{"compound": "orthorhombic ordered Ta0.5Nb0.5Co2B2", "space_group": "Cmmm, No. 65", "method": "PET-OMat-S (machine-learned potential)", "arithmetic mean of the Voigt and Reuss shear moduli [GPa]": 157.1, "VRH Young's modulus [GPa]": 395.6, "highest Γ-point phonon frequency of the simulation cell [cm⁻¹]": 632.4, "formation energy referenced to the I4/mmm phases of NbCo2B2 and TaCo2B2 [meV/atom]": 0.494, "polycrystalline Poisson's ratio ν (Hill average)": 0.259, "speed of sound (longitudinal, polycrystalline) [km s⁻¹]": 7.138}
{"compound": "Mg4SSe2Te", "space_group": "P-4m2", "method": "LDA", "arithmetic mean of the Voigt and Reuss shear moduli [GPa]": 14.69, "VRH Young's modulus [GPa]": 40.11, "stiffness matrix element C11 [GPa]": 76.50, "stiffness matrix element C12 [GPa]": 32.25, "stiffness matrix element C13 [GPa]": 44.40}
{"compound": "rhombohedral Ba4OSe3", "space_group": "R-3m, No. 166", "method": "SevenNet-l3i5 (machine-learned potential)", "arithmetic mean of the Voigt and Reuss shear moduli [GPa]": 8.12, "VRH Young's modulus [GPa]": 22.62, "stiffness matrix element C11 [GPa]": 42.92, "stiffness matrix element C12 [GPa]": 38.46, "stiffness matrix element C13 [GPa]": 24.20, "stiffness matrix element C33 [GPa]": 59.01}
{"compound": "orthorhombic SiO2", "space_group": "C2221, No. 20", "system": "under an applied pressure of 6 GPa", "method": "PBEsol", "arithmetic mean of the Voigt and Reuss shear moduli [GPa]": 21.63, "VRH Young's modulus [GPa]": 56.40, "polycrystalline Poisson's ratio ν (Hill average)": 0.304, "expt.": "SiO2 (amorphous, fused silica) at ambient pressure: Young's modulus = 72 GPa (fibre); SiO2 (amorphous, glass) at ambient pressure: shear modulus = 31 GPa; SiO2 (amorphous, vitreous) at ambient pressure: Poisson's ratio = 0.17 (298 K)"}
{"compound": "Zr4C2SbP", "space_group": "P-6m2", "method": "PET-OMat-S (machine-learned potential)", "arithmetic mean of the Voigt and Reuss shear moduli [GPa]": 81.93, "VRH Young's modulus [GPa]": 207.4, "stiffness matrix element C11 [GPa]": 236.8, "stiffness matrix element C12 [GPa]": 92.46, "stiffness matrix element C13 [GPa]": 104.8, "stiffness matrix element C33 [GPa]": 249.8}
{"compound": "BaRhSiO6", "space_group": "P312", "method": "HSE06", "arithmetic mean of the Voigt and Reuss shear moduli [GPa]": 47.03, "VRH Young's modulus [GPa]": 124.1, "stiffness matrix element C11 [GPa]": 228.4, "stiffness matrix element C12 [GPa]": 115.6, "stiffness matrix element C13 [GPa]": 59.05, "stiffness matrix element C33 [GPa]": 150.4}
{"compound": "tetragonal BaAu2BAs", "space_group": "I4mm, No. 107", "method": "PET-OMat-S (machine-learned potential)", "arithmetic mean of the Voigt and Reuss shear moduli [GPa]": 13.29, "VRH Young's modulus [GPa]": 36.82, "stiffness matrix element C11 [GPa]": 116.7, "stiffness matrix element C12 [GPa]": 42.89, "stiffness matrix element C13 [GPa]": 36.77, "stiffness matrix element C33 [GPa]": 54.58}
{"compound": "Ba2Ga4Te5Se3", "space_group": "Pm", "method": "PET-OMat-S (machine-learned potential)", "arithmetic mean of the Voigt and Reuss shear moduli [GPa]": 11.74, "VRH Young's modulus [GPa]": 29.56, "highest Γ-point phonon frequency of the simulation cell [cm⁻¹]": 247.7, "formation energy referenced to the Cccm phases of BaGa2Te4 and BaGa2Se4 [meV/atom]": 9.288, "polycrystalline Poisson's ratio ν (Hill average)": 0.259, "speed of sound (longitudinal, polycrystalline) [km s⁻¹]": 2.709}
{"compound": "rhombohedral Ba2SrLu4O9", "space_group": "R3, No. 146", "method": "MACE-MPA-0 (machine-learned potential)", "arithmetic mean of the Voigt and Reuss shear moduli [GPa]": 56.49, "VRH Young's modulus [GPa]": 145.2, "stiffness matrix element C11 [GPa]": 204.2, "stiffness matrix element C12 [GPa]": 85.06, "stiffness matrix element C13 [GPa]": 54.71, "stiffness matrix element C33 [GPa]": 218.0}
{"compound": "monoclinic AlInSSe2", "space_group": "Cc, No. 9", "method": "PET-OMat-S (machine-learned potential)", "arithmetic mean of the Voigt and Reuss shear moduli [GPa]": 14.33, "VRH Young's modulus [GPa]": 35.22, "highest Γ-point phonon frequency of the simulation cell [cm⁻¹]": 464.2, "polycrystalline Poisson's ratio ν (Hill average)": 0.229, "speed of sound (longitudinal, polycrystalline) [km s⁻¹]": 3.192, "transverse sound velocity vt of the polycrystalline aggregate [km s⁻¹]": 1.892}
{"compound": "orthorhombic ordered Cd0.25Mg0.75S0.75Se0.25", "space_group": "Pmm2, No. 25", "method": "SevenNet-l3i5+D3(BJ) (machine-learned potential)", "arithmetic mean of the Voigt and Reuss shear moduli [GPa]": 15.09, "VRH Young's modulus [GPa]": 41.53, "polycrystalline Poisson's ratio ν (Hill average)": 0.376, "speed of sound (longitudinal, polycrystalline) [km s⁻¹]": 4.915, "transverse sound velocity vt of the polycrystalline aggregate [km s⁻¹]": 2.192, "elastic Debye temperature θD [K]": 255.9}
{"compound": "orthorhombic Hf3Ag2AuZn6", "space_group": "Immm, No. 71", "method": "PET-OMat-S (machine-learned potential)", "arithmetic mean of the Voigt and Reuss shear moduli [GPa]": 34.72, "VRH Young's modulus [GPa]": 94.15, "highest Γ-point phonon frequency of the simulation cell [cm⁻¹]": 192.1, "formation energy referenced to the Fm-3m phases of HfAgZn2 and HfAuZn2 [meV/atom]": -0.242, "polycrystalline Poisson's ratio ν (Hill average)": 0.356, "speed of sound (longitudinal, polycrystalline) [km s⁻¹]": 3.745}